Simulation summary

| Compound | Space group | Functional | Calculated VBM–CBM gap [eV] |
|---|---|---|---|
| orthorhombic SiNF | Pmn21, No. 31 | r²SCAN+rVV10 | 5.93 |
| monoclinic CsTiI3 | C2/c, No. 15 | r²SCAN+U+rVV10 | 2.05 |